DFT results

Compound & Symmetry & Functional & Remark & net spin moment [μ_B/atom] \\
\hline
BaCa$_2$Ru$_2$O$_7$ & Cmc2$_1$ & r2SCAN+rVV10 & the magnetic order is undecided & 0.3 \\
Cu$_3$Fe$_4$V$_6$O$_{24}$ & P$\bar{1}$ & r2SCAN+U & - & 0.0 \\
Li2Mg2W2O9 & P-3c1 & r2SCAN meta-GGA & - & 0.0 \\
Y2Bi4S9 & C2/m & HSE06+D3 & - & 0.0 \\
YBiO$_2$Cl$_2$ & Pmm2 & PBE0 & - & 0.0 \\
Cs$_2$LiGe$_3$Sb & P2$_1$3 & r2SCAN meta-GGA & - & 0.0 \\
Zr$_4$Ru$_3$Si & Im$\bar{3}$m & r2SCAN meta-GGA & - & 0.0 \\
Sc$_3$GeS$_2$ & I4/mmm & r2SCAN meta-GGA & - & 0.0 \\
Ga$_2$GeS & I$\bar{4}$2d & r2SCAN+rVV10 & - & 0.0 \\
antimony(III) oxide (Sb$_2$O$_3$) & Pnma & HSE06+D3 & - & 0.0 \\
Ir$_5$Be$_3$Si$_2$ & I4/m & r2SCAN meta-GGA & - & 0.0 \\
Lu3Y3NiCuGe4 & P2/c & r2SCAN meta-GGA & the magnetic order is undecided & 0.1 \\
MgCd3GeS6 & Cc & HSE06 hybrid DFT & - & 0.0 \\
Li$_{12}$InAl$_3$Sb$_8$ & P$\bar{4}$ & r2SCAN+rVV10 & - & 0.0 \\
MoSiO$_2$(PO$_4$) & C2/c & r2SCAN+U+rVV10 & - & 0.0 \\
ThTaN$_3$ & R$\bar{3}$c & r2SCAN meta-GGA & - & 0.0 \\
Mg$_{16}$NiTi$_{15}$O$_{48}$ & R3 & r2SCAN meta-GGA & - & 0.0 \\
NaMg$_3$AlTe$_5$ & P2$_1$3 & r2SCAN+rVV10 & - & 0.0 \\
Sc$_6$Rh$_8$Hg$_3$ & P4/mmm & r2SCAN meta-GGA & - & 0.0 \\
BaZr$_4$Tc$_3$Bi & P4/nmm & r2SCAN meta-GGA & - & 0.0 \\
La$_5$Si$_2$HI & I4/mcm & DFT (PBEsol) & - & 0.0 \\
Zr$_7$TiNi$_8$BAs$_7$ & Pm & DFT (PBEsol) & - & 0.0 \\
BaCaSn2 & P21/m & r2SCAN meta-GGA & - & 0.0 \\
LMP (LiMnPO$_4$) & I2$_1$2$_1$2$_1$ & r2SCAN+U & - & 0.0 \\
GeSi$_7$ & P6$_3$mc & r2SCAN meta-GGA & - & 0.0 \\
Co$_3$Al$_4$ & R$\bar{3}$m & r2SCAN meta-GGA & the magnetic order is undecided & 0.0 \\
Ag$_8$Ru$_8$O$_{27}$ & P$\bar{4}$m2 & r2SCAN+U & the magnetic order is undecided & 0.4 \\
AlAsI$_4$Br$_2$ & P$\bar{1}$ & r2SCAN+rVV10 & - & 0.0 \\
Al1 Cr1 O6 Sb1 & P4$_2$nm & r2SCAN+U & - & 0.0 \\
Ni4GaGeSi2 & Pm & r2SCAN+rVV10 & - & 0.0 \\
HfZr$_2$Ge & P4$_2$/n & r2SCAN meta-GGA & - & 0.0 \\
Ru5GaAl7 & I4mm & r2SCAN meta-GGA & - & 0.0 \\